{"compound": "reaction Si2H6* → 2 SiH3* on Co/Si-terminated CoSi(100) precovered with 2.6 acac per nm²", "system": "1.56 nm² cell, acac: acetylacetonate", "method": "rev-vdW-DF2", "remark": "this method missed its lab check on clean surfaces' barriers; the barrier may be too high, as the path starts above the reactants' lowest state", "E_a,rev (from separately adsorbed products) [eV]": 1.47, "transition-state energy referenced to the vapour-phase reactant [eV]": 0.66}
{"compound": "the gas-phase dissociative ionization e⁻ + Y(OH)(OiPr)2 → Y(OH)(OiPr)⁺ + OiPr + 2 e⁻", "method": "B2GP-PLYP-D3(BJ)//ωB97X-D3(BJ)", "remark": "not checked against measurements", "reaction threshold energy from thermochemistry at 0 K [eV]": 10.34}
{"compound": "cubic Cu", "space_group": "Fm-3m", "system": "Ti randomly substituted for Cu, concentration of 12.0 per 100 host sites, no thermal vibrations, isotropic average", "method": "LDA + Kubo-Greenwood on PBEsol geometries", "residual electrical resistivity [μΩ-cm]": 115, "concentration-normalised residual resistivity of the defects [μΩ cm per % of sites]": 9.6}
{"compound": "reaction Rh(Me-amd)(CO)2* → Rh(CO)2* + Me-amd* on Rh(111) precovered with 10.2 O per nm²", "system": "1.57 nm² cell, Me-amd: N,N'-dimethylacetamidinate", "method": "rev-vdW-DF2", "remark": "DFT didn't follow the whole path", "stretched Rh-N bond length in the TS geometry (bond breaking) [angstrom]": 3.20, "ν‡ (magnitude of the imaginary frequency, fixed slab) [cm^-1]": 167, "q_ads(TS), net Bader charge [e]": 0.03, "ZPE correction to the forward barrier [eV]": -0.02}
{"compound": "amorphous multicomponent oxide with In, Ga and Zn cations in a mole ratio of 10:1:1", "system": "Ga atom (bonded to 4 O; 3.60 Å from the defect) at interstitial H (charge -1; as H on metal; nearest metals In at 1.9 Å, In at 2.0 Å, Zn at 2.5 Å, In at 3.0 Å and In at 3.6 Å)", "method": "r²SCAN", "remark": "such values missed their lab check; a learned potential made the glass; usually not the lowest form at this charge", "NQCC C_Q for Ga-71 [MHz]": -18.8, "η_Q": 0.67}
{"compound": "Ta diffusion along the coincidence interface of Cu(111) with Si-terminated 3C-SiC(111)", "system": "matched at 13:9 surface cells, rotated by 13.9°, SiC strained by -1.4% and -1.4%", "method": "PBEsol", "remark": "the same calculation in r2SCAN missed its lab check; an idealized interface", "migration energy of the Ta–vacancy pair on Cu sites along [-101] [eV]": 2.03, "migration energy of the Ta–vacancy pair on Cu sites along [1-21] [eV]": 2.03}
{"compound": "bixbyite In2O3", "space_group": "Ia-3", "system": "Ba on In's site, S6-symmetric In site, charge -1, no free-carrier scattering", "method": "r2SCAN + T-matrix and Boltzmann transport", "remark": "this method missed its lab check on dopants that give free carriers; the defect's scattering is probably a little low", "n_defect for a 10% reduction in κ_L at 300 K [per cm³]": 2.5e+19, "n_defect for a 50% reduction in κ_L at 300 K [per cm³]": 5.1e+20}
{"compound": "GaAs", "system": "Pt(Ga), charge +1, spin 1, about Cs symmetry, nucleus: As with 1 Pt at 2.44 Å and 3 Ga at 2.47 to 2.48 Å, 2.44 Å from the atom with the most spin", "method": "DD-PBE0 on HSE06 geometries", "remark": "the ground state is unsure; sensitive to the k-mesh; the isotropic part lacks core polarization", "Fermi contact hyperfine constant of ⁷⁵As [MHz]": 92.8, "⁷⁵As anisotropic HFCC (A∥ − A_iso)/2 [MHz]": 32.8}
{"compound": "C dangling bond back-bonded to three C atoms near the SiO2/diamond(111) interface", "system": "0.7 Å into the diamond from interface 2, total charge 0, reaction: C• + H2 → C-H + H", "method": "RPBE + transition-state theory with a kT/h prefactor", "remark": "one path at one site in one model; not checked against measurements", "decadic logarithm of the forward rate constant in 1/s, corrected for zero-point energy, at 125 °C": 7.7, "decadic logarithm of the forward rate constant in 1/s, corrected for zero-point energy, at 400 °C": 10.1, "log10 of the ZPE-corrected reverse rate constant in s⁻¹ at 125 °C": 9.0, "log10 of the ZPE-corrected reverse rate constant in s⁻¹ at 400 °C": 10.8}
{"compound": "bare alpha-Al2O3 (0001)", "system": "N atom (bonded to 2 H and C, and to Al of the surface) of intact adsorbed MeNH2, adsorbed at a surface density of 0.73 × 10¹⁴ per cm²", "method": "r2SCAN on r2SCAN+rVV10 geometries", "Bader atomic charge q(N) in the electronic ground state [e]": -1.32, "Bader charge on N in the core-hole state, including the charge of the hole [e]": -1.29, "change in adsorbate Bader electron population from the ground state to the core-hole state (overestimates electron transfer)": 0.11}
{"compound": "m-HfO2", "system": "La(Hf)-Cu(i), charge -1, spin 1/2, about C1 symmetry, nucleus: La with 7 O at 2.24 to 2.46 Å, part of the defect, 3.05 Å from the atom with the most spin", "method": "DD-PBE0 on HSE06 geometries", "remark": "hardly checked against measurements for such a metal; this charge is never the stable one; the isotropic part lacks core polarization", "isotropic part of the ¹³⁹La hyperfine tensor [MHz]": -5.07, "anisotropic ¹³⁹La hyperfine coupling constant b (A∥ = a + 2b) [MHz]": 0.27}
{"compound": "interstitial O near the interface of Al2O3 on cation-terminated In0.5Ga0.5As(001)", "system": "0.7 Å into the In0.5Ga0.5As from interface 2, the lower cation-terminated (001) face of In0.5Ga0.5As against Al2O3, bonded to 1 Al + 1 Ga + 1 In at charge 0, bonded to 1 Al + 1 Ga at charge -2", "method": "HSE06", "remark": "one site in one model; the defect moves or rebonds away from this site", "spin-only total magnetic moment of the supercell, charge state -2 [μ_B]": 0.00, "shortest bond length of the O atom, to Al, charge state -2 [angstrom]": 1.711, "IAO charge of the O atom, charge state -2 [e]": -0.87}
{"compound": "rhombohedral Pb2ZrTiO6", "space_group": "R3m", "system": "Ir(Pb), at the 3a Wyckoff position with 9 O nearest neighbours, average distance 2.77 Å", "method": "HSE06", "d_NN(Ir–O) at q = 0 [angstrom]": 1.97, "iridium displacement from the lattice site in the 0 charge state [angstrom]": 1.49, "d_NN(Ir–O) at q = -1 [angstrom]": 2.06, "iridium displacement from the lattice site in the -1 charge state [angstrom]": 1.57}
{"compound": "reaction Ru(PhEt)(chd)* → Ru(cyclo[C(CH2CH2)CHCHCHCHCH])(chd)* + H* on Ru(10-15) precovered with 5.9 O per nm²", "system": "1.69 nm² cell, PhEt: ethylbenzene, chd: 1,3-cyclohexadiene", "method": "harmonic transition-state theory on RPBE//rev-vdW-DF2", "remark": "the layer rearranges into a higher form than its reference, and a lower one may exist; the search may have missed a lower arrangement of the layer; may be too fast, as any rise to the separated fragments isn't counted", "common logarithm of the reaction probability per surface collision from the gas phase at 300 °C, layer blocking not included": -15.0}
{"compound": "gallium zinc oxide (amorphous, 1 Ga per 1 Zn)", "system": "Zn atom (bonded to 5 O; to 4 O without the defect; 3.97 Å from the defect) at an O vacancy (charge +2; the missing O was bonded to 2 Ga and 1 Zn; nearest metals Ga at 2.0 Å, Ga at 2.1 Å, Zn at 2.5 Å, Ga at 3.3 Å and Ga at 3.4 Å)", "method": "r²SCAN", "remark": "such values missed their lab check; a learned potential made the glass", "⁶⁷Zn quadrupole coupling constant (C_Q) [MHz]": -25.9, "η_Q": 0.52}
{"compound": "amorphous In-Zn oxide (In:Zn = 1:3)", "system": "O atom (bonded to 4 Zn; 3.79 Å from the defect) at an O vacancy holding one H (charge +1; as H on metal; the missing O was bonded to 4 Zn; nearest metals Zn at 1.9 Å, Zn at 2.0 Å, Zn at 2.0 Å, Zn at 3.0 Å and Zn at 3.5 Å)", "method": "r²SCAN", "remark": "such values missed their lab check; a learned potential made the glass", "¹⁷O C_Q [MHz]": 1.65, "η_Q": 0.54}